Calculated properties

When the band of the C-C stretch of CH3 bonded to C (mixed with the rock of CH3 bonded to C; the higher in wavenumber of 2 such; one mode per cell) at the reacting site after the step N-H* + Hf(NEtMe)4 → N-Hf(NEtMe)3* + HNEtMe on Si(100)-(2×1) with coadsorbed NH2 and H (one pair per dimer, all NH2 along one edge of the dimer row) (1.2 nm² cell) is calculated with rev-vdW-DF2 (remark: not checked against measurements; the product may have lower forms), the infrared band strength per cell for out-of-plane polarisation is 1.4 km/mol. When gaseous Fe(CO)4(NH3) (name: amminetetracarbonyliron) is calculated with binary-encounter-Bethe (BEB) theory on G0W0 levels//ωB97X-D3(BJ) (remark: not checked against measurements), the peak electron-impact TICS is 19.9 Å² and the electron kinetic energy at the ionisation cross-section peak (E_peak) is 94 eV. We ran r²SCAN with a full core hole on an O atom (neighbours Zn at 1.93 Å (which has 5 O), In at 2.13 Å (5 O), In at 2.23 Å (6 O), In at 2.61 Å (6 O)) in amorphous In-Ga-Zn-O (In:Ga:Zn = 2:2:1) (defect-free, quenched sample 8, 1 eV broadening, energy scale calibrated to ZnO's measured peak) (remark: not checked against measurements; a learned potential made the glass) and found that its X-ray absorption cross-section σ at O K-edge peak 1 of 5 is 0.84 Mb, its maximum cross-section σ_max of O K-edge absorption peak 2 of 5 is 0.80 Mb, its absolute height of the 3rd of 5 oxygen K-edge absorption peaks is 0.74 Mb, its cross section at the 4th of 5 maxima in the O K-edge XANES is 0.52 Mb and its cross section at the 5th of 5 maxima in the O K-edge XANES is 0.41 Mb. When the Tc_Ge defect in rutile germanium oxide (P42/mnm, tetragonal) (charge +2, spin 1/2, about D2h symmetry, nucleus: O with 3 Ge at 1.89 to 1.90 Å, 3.44 Å from the atom with the most spin, mean of 4 alike) is calculated with HSE06, the isotropic part of the ¹⁷O hyperfine tensor is -5.36 MHz, the ¹⁷O anisotropic HFCC A_aniso (A∥ = A_iso + 2A_aniso) is -1.77 MHz, the CQ(¹⁷O) is 8.26 MHz, the electric field gradient asymmetry parameter is 0.16, the N↑ − N↓ in the atom's Voronoi cell is 0.009 electrons and the s-projected spin magnetization within the atom's PAW sphere is 0.001 electrons. We ran r²SCAN+rVV10 on the band of the antisymmetric deformation of CH3 bonded to two Ru (mixed with the umbrella of CH3 bonded to two Ru; the higher in wavenumber of 2 such; one mode per cell) at the reacting site after the step AlMe3 → AlMe2* + Me* on pristine Ru(0001) (1.0 nm² cell) (remark: such values missed their lab check in r2SCAN+rVV10; the product may have lower forms) and found that its harmonic normal-mode frequency is 1500 cm^-1 and its harmonic wavenumber after deuteration (H → D) is 1082 cm^-1. We ran DD-PBE0 on HSE06 geometries on Sc_Hf–Mg_Hf in hafnium dioxide (Pca21, orthorhombic) (charge 0, spin 1/2, about C1 symmetry, nucleus: Sc with 6 O at 2.02 to 2.26 Å, part of the defect, 4.17 Å from the atom with the most spin) (remark: transition-metal guests' couplings missed their lab check; a lower, rearranged state exists; the electron may be partly the host's own) and found that its Fermi contact hyperfine coupling of ⁴⁵Sc is -0.35 MHz and its ⁴⁵Sc dipolar hyperfine coupling constant T (A∥ = a_iso + 2T) is 0.46 MHz. When an ordered monolayer of the amine C8H19N (R-NH2 → RNH2*, R = octyl) on clean nickel (111) surface is calculated with optB88-vdW on rev-vdW-DF2 geometries (remark: not checked against measurements; a small difference, which magnifies errors), the ΔE per added molecule (3.85 → 4.81 molecules/nm², ΔE < 0 favorable) is -1.6 eV. We ran r2SCAN on niobium(III) nitride (Fm-3m, cubic) (in hydrostatic tension) (remark: in r2SCAN the structure is unstable, or nearly so, even before it's strained) and found that its Nb-N bond length (most elongated bond) at an average linear strain of 10% is 2.426 Å, its Nb-N bond length (most elongated bond) at an average linear strain of 12% is 2.470 Å, its Nb-N bond length (most elongated bond) at an average linear strain of 14% is 2.514 Å, its Nb-N bond length (most elongated bond) at an average linear strain of 16% is 2.558 Å, its Nb-N bond length (most elongated bond) at an average linear strain of 18% is 2.603 Å and its Nb-N bond length (most elongated bond) at an average linear strain of 20% is 2.647 Å. We ran LDA on the polar Pca2₁ phase of HfO2 with 3.12 cat.% Mg and 6.25 cat.% Ta (stress-free, one quasi-random Hf29Ta2MgO64 cell, single domain, axis 1 the long one and 3 along the polarization as counted from fluorite) (remark: not checked against measurements) and found that its d33 is -2.5 pm/V, its d31 is -1.8 pm/V, its d32 is -1.8 pm/V, its d15 is -1.8 pm/V, its d24 is 7.5 pm/V and its effective piezoelectric coefficient d33,f of a clamped film along c is -3.71 pm/V. When the band of the bend of OH bonded to Ga and Hf (mixed with the Hf-O stretch of O bonded to Ga and Hf; Hf-O stretch of OH bonded to Hf; one mode per cell) at the reacting site after the step Hf-O-H* + GaMe3 → Hf-O-GaMe2* + CH4 (earlier: HfCl4 binds at O-H and loses Cl as HCl, then H2O replaces the grafted group's Cl with OH, releasing HCl (three times)) on hydroxylated α-cristobalite SiO2(101) (single silanols, 4.9 OH/nm²) (1.6 nm² cell) is calculated with PBEsol (remark: not checked against measurements; the product may have lower forms), the infrared band strength per cell for out-of-plane polarisation is 4.7 km/mol. We ran r2SCAN on a Ga atom (bonded to 4 O; 2.99 Å from the defect) at interstitial H (charge -1; as a hydroxyl; nearest metals Zn at 2.4 Å, Zn at 2.4 Å, Ga at 2.8 Å, In at 2.9 Å and Ga at 3.0 Å) in amorphous In-Ga-Zn oxide (In:Ga:Zn = 2:1:1) (remark: not checked against measurements; a learned potential made the glass; it may ionize in a larger cell; metals trap two of the electrons, and in HSE06 such forms are almost never as stable as charge +1; without the cell's charged background, about 0.2 eV higher per unit of positive charge; with the core hole its sign may differ) and found that its initial-state chemical shift of the Ga 1s binding energy from its mean in the defect-free film is 0.10 eV and its initial-state chemical shift of the Ga 1s XPS binding energy from the same atom's defect-free value is -0.03 eV. We ran r2SCAN on a Zn atom (bonded to 5 O; 3.63 Å from the defect) at an O vacancy (charge 0; the missing O was bonded to 1 In, 1 Ga and 1 Zn; nearest metals Ga at 1.4 Å, Zn at 1.6 Å, In at 2.1 Å, Zn at 3.3 Å and Zn at 3.4 Å) in amorphous In-Ga-Zn-O (In:Ga:Zn = 5:1:3) (remark: not checked against measurements; a learned potential made the glass; with the core hole its sign may differ) and found that its initial-state chemical shift of the Zn 1s binding energy from its mean in the defect-free film is -0.18 eV and its initial-state chemical shift of the Zn 1s XPS binding energy from the same atom's defect-free value is 0.04 eV. We ran r2SCAN on an O atom (neighbours Zn at 1.91 Å (which has 4 O), In at 2.09 Å (5 O), In at 2.10 Å (5 O); 1.72 Å from the defect) at an O vacancy (charge +2; the missing O was bonded to 3 In and 1 Zn; nearest metals Zn at 2.4 Å, In at 2.4 Å, In at 2.5 Å, In at 2.7 Å and In at 2.9 Å) in amorphous In-Ga-Zn oxide (In:Ga:Zn = 1:3:6) (remark: not checked against measurements; a learned potential made the glass; includes a lasting rearrangement of the glass; without the cell's charged background, about 0.2 eV higher per unit of positive charge; with the core hole its sign may differ) and found that its initial-state chemical shift of the O 1s binding energy from its mean in the defect-free film is -0.26 eV and its initial-state chemical shift of the O 1s XPS binding energy from the same atom's defect-free value is -0.47 eV. When anatase TiO2 co-doped with 1 Bi on Ti and 1 F on O sites per 16 formula units (lowest arrangement found, stress-free, space group Pm, the ideal anatase cell's axes a ≤ b) is calculated with PBEsol (remark: not checked against measurements; functionals give different space groups), the unit-cell dimension a is 3.785 Å, the unit-cell edge length b is 3.786 Å, the c-axis lattice constant is 9.927 Å, the volume per formula unit is 35.56 Å³ and the maximum angular distortion of the unit cell from 90° is 0.2 deg. When RuCl(CO)(a) → Ru(CO)(a) + Cl(a) on RuAl(110)-Al/Ru is calculated with rev-vdW-DF2 (remark: this method missed its lab check), the Ea from the adsorbed reactant is 0.53 eV. We ran rev-vdW-DF2 on the transition state for O diffusion into Si/Ti-terminated Ti5Si3(0001) (the most weakly bound atom of an adsorbed layer of 4.2 O atoms/nm² (2 per cell), with the others left on the surface, between its most stable site up to 2.15 Å deep and that 2.15 to 4.3 Å deep) and found that its Δr_max of the host atoms (due to all O in the cell) is 0.19 Å and its E_strain of the host lattice (whole cell, due to all O atoms) is 0.55 eV. When RhCl(PF3)2(a) → Rh(PF3)2(a) + Cl(a) on the Rh(211) surface with a preadsorbed chlorine density of 5.6 atoms/nm² (1.78 nm² cell) is calculated with rev-vdW-DF2 (remark: the saddle has no imaginary mode on a rigid slab), the TS Rh···Cl distance (bond cleavage) is 3.34 Å, the q_Bader(ads) at the TS is -0.32 e and the zero-point energy correction to the forward activation energy is 0.00 eV. We ran r2SCAN on beryllium selenide (F-43m, cubic) (in tension along [111], other stresses relaxed) and found that its ΔV/V0 at 13.8% tensile strain is 10.8 % and its ΔV/V0 at 15% tensile strain is 12.0 %. When H_i–V_O in zirconium(IV) silicate (I41/amd, tetragonal) (charge -3, atom: Zr with 1 H at 1.89 Å, 6 O at 2.22 to 2.75 Å, 1 Si at 2.58 Å and 1 Zr at 3.07 Å, 1.5 Å from the defect) is calculated with r2SCAN, the QTAIM atomic charge of Zr in the ground state is 1.93 e and the Δq_Bader(Zr) relative to the pristine bulk is -0.82 e. We ran B3LYP-D4/C-PCM on Int2 (SiF3-OSiH3 + H3PO4, Si–O cleavage, SiO2 cluster model, aq.) (2 further explicit waters, etchant at 1 mol/L, associative path; at this point: adduct) and found that its internuclear distance of the scissile Si–O bond to the leaving group is 1.741 Å. We ran r2SCAN on the Sr_Zr defect in monoclinic zirconium oxide (net spin 0 μB at charge 0 and 1 μB at charge -1, in a metastable form at charge -1) (remark: one charge is never the lowest (negative U); one vibration describes it poorly; such values missed their lab check) and found that its effective phonon energy ħΩ in charge state 0, along the 0/-1 configuration coordinate is 69 meV and its effective phonon energy ħΩ in charge state -1, along the 0/-1 configuration coordinate is 38 meV. We ran LAK on r²SCAN geometries on a Zn atom (neighbours O at 2.05, 2.06, 2.07, 2.08 and 2.17 Å; nearest metal Ga at 2.82 Å; 3.05 Å from the defect) at an O vacancy with one H 3.6 Å away (charge 0; as H on metal; the missing O was bonded to 1 In, 2 Ga and 1 Zn; the metals nearest to the vacant site are Ga at 1.8 Å, Zn at 2.7 Å, Ga at 3.0 Å, Ga at 3.4 Å and Ga at 3.7 Å) in a-InGaZnO4 at a low density of 4.75 g/cm³ (remark: a learned potential made the glass; this form is never the stable one in HSE06) and found that its s-projected atomic spin population (PAW sphere) is 0.002 electrons, its p contribution to the atom's net spin in its projector augmented-wave (PAW) sphere is 0.001 electrons and its net spin of d character in the atom's projector augmented-wave sphere is 0.002 electrons. When Mg on Ga's site next to a vacancy of Ga in β-Ga2O3 (C2/m) (on the Ga site with 4 O neighbours at a mean 1.84 Å and the Ga site with 6 O neighbours at a mean 2.00 Å, net spin 2 μB at charge -2 and 1 μB at charge -3, in a metastable form at charge -3) is calculated with r2SCAN (remark: the pair isn't bound at some charges; the host also self-traps holes; its two charges lie on unlike sites; such values missed their lab check), the emission bandwidth at 0 K for hole capture by a center of charge -3 is 0.44 eV. We ran HSE06 on Fe substituting for Ga near the a-SiO2/a-InGaZnO4 interface (2.6 Å into the amorphous InGaZnO4 from interface 1) (remark: one site in one model; shallow levels aren't counted) and found that its preferred charge state for a Fermi level at the valence band top of amorphous InGaZnO4 is 2 e and its thermodynamically stable charge state for EF at the a-InGaZnO4 CBM is 0.00 e. We ran r2SCAN on antipolar orthorhombic (Pbca) ZrO2 with Al on 12.5% of the cation sites and compensating vacancies on 3.12% of the O sites, with the dopants filling adjacent cation planes in turn, normal to the polar phase's b axis (stress-free, Zr28Al4O62 cell) (remark: not checked against measurements; the polar phase is strongly distorted) and found that its energy difference from the polar Pca2_1 phase, E − E(Pca2_1) is 23.3 meV per formula unit. We ran PBEsol on r²SCAN geometries on an extra Ti atom in amorphous Si4O5N2 (charge +1, mean over cells) (remark: not checked against measurements; a learned potential made the glass; a saddle is unconfirmed; an electronic state is unsure) and found that its Em for migration 10 Å away from the lowest-energy site is 2.82 eV. When the reaction Ir(CH2CHCHCH2)(Cp)* → Ir(Cp)* + CH2CHCHCH2* on Ir(211) precovered with 7.7 NH per nm² (1.82 nm² cell) is calculated with rev-vdW-DF2 (remark: this method missed its lab check on clean surfaces' barriers; the barrier may be too high, as the path starts above the reactants' lowest state; any barrier to entering the layer is left out), the transition-state energy relative to the gas-phase reactant is -1.65 eV. We ran HSE06 on a vacancy of Hf in HfZrO4 (Pc) (net spin 0 μB at charge -2 and 1 μB at charge -3, in a metastable form at charge -3) (remark: a lower electronic state was found; one charge is never the lowest (negative U); one vibration describes it poorly; from an extrapolated curve; such barriers missed their lab check, and real ones can be far lower) and found that its classical barrier to electron trapping by the defect in charge state -2, from configuration-coordinate curves is 0.12 eV and its electron capture barrier from Marcus theory (initial charge state -2) is 0.00 eV. We ran LAK on r²SCAN geometries on an O atom (bonded to 4 In; 2.94 Å from the defect) at an O vacancy (charge +2; the missing O was bonded to 3 In; nearest metals In at 2.1 Å, In at 2.2 Å, In at 2.4 Å, In at 2.8 Å and In at 3.3 Å) in amorphous In2O3 (a-In2O3) (remark: such values missed their lab check; a learned potential made the glass) and found that its ¹⁷O quadrupole coupling C_Q (eQV_zz/h) is 2.59 MHz. We ran PW6B95-D3(BJ)//ωB97X-D3(BJ) on gas-phase protolytic ligand exchange between MoBr4 and HN(CH3)2 forming Mo(N(CH3)2)Br3 and HBr (remark: the same calculation in ωB97M-V missed its lab check on transition metals' reaction enthalpies) and found that its reaction enthalpy ΔHr (298 K) is 21.5 kJ mol⁻¹. We ran HSE06 on substitutional defect Cl_Se in an unsupported 1T-PtSe2 sheet one monolayer thick (remark: a charge is only barely stable; such values missed their lab check) and found that its trap level Et − Ev (0/−1) is 1.83 eV, its trap depth Ec − Et (0/−1) is 0.14 eV and its vacuum-referenced (0/-1) charge transition level is -4.30 eV. When a surface Ti atom (bonded to 7 Si, and to N of the adsorbate; 0.1 Å below the adsorbate-free surface's top heavy atom) beside intact adsorbed NH on clean C54 TiSi2(001) surface (coverage 0.64 per nm²) is calculated with PBEsol ΔSCF on r²SCAN+rVV10 geometries (remark: its lab check passed, but had no case like this; the thin slab distorts; the surface is metastable, as it has a lower form), the Ti 2p3/2 relative binding energy (substrate line set to zero) is 0.37 eV.